Calculated properties

Compound, Space group, Case, Theory, Remark, Result, lab value
intermetallic Cr8Tc, "R-3, No. 148", -, r2SCAN meta-GGA, -, formation energy from the elements 0.04 eV per atom, -
pyrochlore Mn2In2O7, -, "temperature: 300, mass of: In, mass: 175.0", "Boltzmann equation in r2SCAN, with In's mass set to 175", without scattering by spins, "κ_L along b at 300 K (r2SCAN, phonon BTE, modified mass for one element) 2.85 W/(m K); c-axis lattice thermal conductivity at 300 K from the Boltzmann transport equation in r2SCAN with the atomic mass of one element altered 2.85 W/(m K)", -
InAlSeS2, "Cmc21, No. 36", -, HSE06 hybrid DFT, -, formation energy from the elements -0.90 eV per atom, -
wurtzite GaN, P63mc, -, the Wannier-Mott model (on r2SCAN's masses and permittivity), by the Wannier-Mott model, calculated binding energy of the exciton associated with the optical gap 0.06 eV, -
intermetallic LaAg2Zn3, "P6/mmm, No. 191", -, linear response in r2SCAN, -, electron-phonon coupling parameter λ_el-ph 0.59, -
zirconium titanium nitride (ZrTiN2), "R-3m, No. 166", -, anisotropic Eliashberg theory in r2SCAN, -, "anisotropic Eliashberg T_c (r2SCAN, with any spin-orbit correction) 13.7 K", -
strontium platinum arsenide (SrPt3As), "P4mm, No. 99", -, "the Boltzmann equation for a metal (on r2SCAN's electron-phonon coupling, with PBEsol's spin-orbit correction)", -, "r2SCAN electron mean free path at 300 K, including any spin-orbit correction 4.0 nm; electron-phonon resistivity ρ_e-ph at T = 300 K 46.29 micro-ohm cm; line resistivity at 8 nm linewidth and 300 K (square cross-section, r2SCAN with any spin-orbit coupling correction) 39.4 micro-ohm cm; Drude momentum relaxation time of electrons at 300 K in r2SCAN, with any spin-orbit coupling correction included 5.5 fs; r2SCAN electrical resistivity anisotropy ratio (max/min, including any SOC correction) 1.98; phonon-limited resistivity at 300 K along the most conductive direction (r2SCAN, with any spin-orbit correction) 31.04 micro-ohm cm", -
intermetallic Mg2ZrSn, "P4/nmm, No. 129", -, "r2SCAN+rVV10, from the Fermi surface", -, average plasma frequency ω_p 4.04 eV, -
SrGe2, P-3m1, (02-21) surface, r2SCAN meta-GGA, -, surface energy per unit area 0.70 J m-2, -
orthorhombic ZnGeN2, -, -, HSE06 hybrid DFT, -, "lattice thermal conductivity (LTC) along the highest-LTC direction, HSE06-BTE, 300 K 66.36 W/(m K)", -
LaTiSbO6, "P312, No. 149", -, HSE06 hybrid DFT, -, calculated band gap 4.69 eV, -
Zr2ZnIn3, I-4m2, -, r2SCAN+rVV10, -, density 7.96 g/cm^3; E_compound − E_competing phases 11 meV/atom; cohesion energy 4.00 eV per atom; DOS at E_F 0.33 per eV per atom, -
rubidium vanadium oxide (Rb4V2O7), "C2/m, No. 12", -, r2SCAN+U, -, V/N 19.2 Å^3/atom, -
stannite-type Cu2HgGeTe4, -, "temperature: 900, bands: hse06, doping: 19", "Boltzmann transport at a constant relaxation time (r2SCAN's bands fitted to HSE06's, with spin-orbit coupling)", -, "S (p = 10¹⁹ cm⁻³, T = 900 K, constant τ) 54 μV K⁻¹; hole inertial (conductivity) effective mass at 900 K for p = 10¹⁹ cm⁻³ 0.48 mₑ; N_v*K* for 10¹⁹ holes/cm³ at T = 900 K 1.7; peak thermoelectric power factor (PF) for holes at 900 K with a constant relaxation time of 10 fs 34.3 μW/(cm K²); (S²σ)_max for hole doping along the highest-PF axis (CRTA, τ = 10 fs, T = 900 K) 34.4 μW/(cm K²); thermoelectric power factor (PF) anisotropy ratio, best/worst axis, with hole doping optimised for the best axis (T = 900 K) 1.0", -
Y2CdS4 thiospinel, -, -, r2SCAN meta-GGA, -, density 3.91 g/cm^3; E_compound − E_competing phases -2 meV/atom; cohesion energy 4.97 eV per atom, "density = 3.94 g/cm³ (spinel, X-ray density)"
lutetium magnesium selenide (Lu2MgSe4), "Fd-3m, No. 227", -, r2SCAN+rVV10, -, "phonon thermal conductivity κ_ph in the direction where it is highest, from the Boltzmann equation with r2SCAN at 300 K 5.60 W/(m K)", -